Simulation summary

DFT-PBE gives a sheet of Sc2SeTe2 a mean distance to the nearest neighbour of 2.801 Å, a height between the outermost atoms of 6.711 Å, a lattice constant a of 4.071 Å and a mean distance from the Sc site to its 6 nearest neighbours of 2.899 Å.
DFT-PBE predicts that TiNbN2 (space group P4/mmm, no. 123) (-1% [100] uniaxial strain) has a lattice constant c of 4.329 Å, a density of 6.867 g/cm³, a mean distance to the nearest neighbour of 2.164 Å, a shortest distance from Nb to its first shell of neighbours of 2.164 Å, a longest distance from Nb to its first shell of neighbours of 2.171 Å and a mean transverse strain of 0.337 %.
DFT-PBE predicts that L12 Pd3Au (space group Pm-3m) (-1% biaxial strain in the (110) plane) (remark: without LO-TO splitting) has a highest zone-center phonon of 197 cm⁻¹.
MACE-MPA-0 (machine-learned potential) predicts that Al2GeSiO7 (space group Cm, no. 8) has a formation energy of -2.71 eV per atom.
DFT-PBE gives AgBSi (space group P63/mmc, no. 194) (at 7.5 GPa) a calculated band gap of 0.00 eV.
DFT (r2SCAN) predicts that Ga6Al2SbAs7 (space group P3m1) (remark: doubtful: it includes the strain energy of another functional's geometry) has a formation energy of -0.44 eV per atom.
DFT-PBE predicts that MgZnIn4O8 (space group F-43m, no. 216) (at 6 GPa) has a lattice constant a of 8.914 Å, a density of 6.349 g/cm³, a mean distance to the nearest neighbour of 2.060 Å, a shortest distance from Zn to its first shell of neighbours of 2.015 Å, a longest distance from Zn to its first shell of neighbours of 2.015 Å and a change in volume of -3.995 %.
vdW-DF-cx gives Au2P3 (space group C2/m, no. 12) a calculated band gap of 0.00 eV.
revTPSS predicts that NbReS2Se2 (space group R3m, no. 160) ((0001) plane strained biaxially by +3%) (remark: doubtful: the average over energy may be far from the value at the Fermi level itself, and can even change the other way) has a density of states within about 0.2 eV of the Fermi level of 0.646 states/eV per atom.
GLLB-SC predicts that Pb2ScTaO6 (space group P4/mmm) has a calculated smallest direct gap of 3.771 eV.
DFT-PBE predicts that Hf2ZrCN2 (space group I4/mmm) (-2.4% biaxial strain in the (001) plane) has a volume of 11.7 Å³ per atom.
DFT-PBEsol predicts that ZnCdSi2O6 (space group Cm) (-0.75% biaxial strain in the (010) plane) has an energy relative to the unstrained cell of 1.563 meV/atom and a mean in-plane stress, positive in tension of -3.126 GPa.